Calculated properties

[r2SCAN+rVV10] rhombohedral NaCdCl3 (R-3, rhombohedral): m* of holes parallel to the (001) plane = 3.7 m_0, effective mass of holes in the c direction = 11 m_0
[r2SCAN] monoclinic CaIn2F8 (C2/m, monoclinic): hole effective mass along a direction 9° from [101] = 8.1 m_0, hole effective mass along a direction 18° from [10−1] = 14 m_0, b-axis hole effective mass = 14 m_0
[r2SCAN+U] triclinic CaNi2O4 (P-1, triclinic): hole effective mass along a direction 25° from [1−10] = 1.2 m_0, hole effective mass along a direction 2° from [110] = 2.5 m_0, mh* (4° from c*) = 12 m_0
[r2SCAN] monoclinic MnSc2Se2S2 (Cm, monoclinic): b-axis hole effective mass = 0.25 m_0, effective hole mass along a direction tilted 4° from the c axis = 1.0 m_0, effective hole mass along a direction tilted 4° from the normal to the b–c plane = 1.5 m_0
[r2SCAN+rVV10] monoclinic BaGdCl5 (C2/c, monoclinic): effective mass of holes at 19° to the a-axis = 0.79 m_0, mh* (19° from c*) = 1.8 m_0, b-axis hole effective mass = 4.1 m_0
[r2SCAN+rVV10] tetragonal CsPb2Cl5 (I4/mcm, tetragonal): m* of holes parallel to the (001) plane = 2.3 m_0, effective mass of holes in the c direction = 7.3 m_0
[r2SCAN] orthorhombic Cs3KAu2O (Immm, orthorhombic): b-axis hole effective mass = 0.38 m_0, mh* along a = 21 m_0
[r2SCAN] monoclinic TlV3O8 (P21/m, monoclinic): hole effective mass along a direction 9° from [10−1] = 1.3 m_0, hole effective mass along a direction 17° from [101] = 1.9 m_0, b-axis hole effective mass = 3.9 m_0
[r2SCAN+rVV10] triclinic InI2Br (P-1, triclinic): effective hole mass along a direction tilted 27° from the normal to the b–c plane = 1.4 m_0, hole effective mass along a direction 21° from [011] = 2.4 m_0, hole effective mass along a direction 16° from [1−11] = 5.2 m_0
[r2SCAN] rhombohedral Li2ZnSnF6 (R3, rhombohedral): m* of holes parallel to the (001) plane = 2.4 m_0, effective mass of holes in the c direction = 2.9 m_0
[r2SCAN+rVV10] Cs3Sm3ZrS8 (R-3m): m* of holes parallel to the (001) plane = 0.64 m_0, effective mass of holes in the c direction = 11 m_0
[r2SCAN] Gd2Ta2O7Cl2 (C2/m): b-axis hole effective mass = 2.3 m_0, hole effective mass along a direction 19° from [10−1] = 3.2 m_0, hole effective mass along a direction 25° from [101] = 9.5 m_0
[r2SCAN] tetragonal LiNpS2 (I41/amd, tetragonal): m* of holes parallel to the (001) plane = 1.4 m_0, effective mass of holes in the c direction = 1.9 m_0
[r2SCAN+rVV10] trigonal Cs3Rb(SeO3)2 (P-3m1, trigonal): m* of holes parallel to the (001) plane = 10 m_0, effective mass of holes in the c direction = 2.3 m_0
[r2SCAN] orthorhombic K2SiN2 (Ibam, orthorhombic): effective mass of holes in the c direction = 0.78 m_0, b-axis hole effective mass = 2.3 m_0, mh* along a = 6.4 m_0
[r2SCAN+rVV10] triclinic Li2PbCeBr8 (P-1, triclinic): effective mass of holes in the c direction = 1.4 m_0, effective mass of holes at 14° to the a-axis = 2.9 m_0, effective mass of holes at 14° to the ac-plane normal = 8.4 m_0
[r2SCAN+rVV10] orthorhombic H2S (Pbcm, orthorhombic): effective mass of holes in the c direction = 2.0 m_0, b-axis hole effective mass = 2.8 m_0, mh* along a = 3.7 m_0
[r2SCAN+rVV10] monoclinic BaYAlSe4 (P21/m, monoclinic): b-axis hole effective mass = 0.28 m_0, hole effective mass along [101] = 2.9 m_0, hole effective mass along a direction 16° from [10−1] = 4.1 m_0
[r2SCAN] rhombohedral Na3Ag(NO3)4 (R32, rhombohedral): m* of holes parallel to the (001) plane = 5.0 m_0, effective mass of holes in the c direction = 9.3 m_0
[r2SCAN] tetragonal ordered Mg0.5Cd0.5S (P-4m2, tetragonal): m* of holes parallel to the (001) plane = 1.1 m_0, effective mass of holes in the c direction = 1.4 m_0
[r2SCAN] rhombohedral K7BaY2B15O30 (R32, rhombohedral): m* of holes parallel to the (001) plane = 6.1 m_0, effective mass of holes in the c direction = 5.5 m_0
[r2SCAN+rVV10] monoclinic Na2BaAs4 (C2/c, monoclinic): effective hole mass along a direction tilted 3° from the c axis = 0.19 m_0, b-axis hole effective mass = 0.64 m_0, effective hole mass along a direction tilted 3° from the normal to the b–c plane = 1.2 m_0
[r2SCAN+rVV10] hexagonal K4Na2SbAs (P-6m2, hexagonal): m* of holes parallel to the (001) plane = 1.5 m_0, effective mass of holes in the c direction = 14 m_0
[r2SCAN+rVV10] Cs4AgAuP2 (C2/m): b-axis hole effective mass = 0.81 m_0, mh* (7° from c*) = 1.4 m_0, effective mass of holes at 7° to the a-axis = 3.4 m_0